Al₄Sc₂Ba₆O₁₅ (P2/c, monoclinic) / DFT (r2SCAN) / static k value 17.6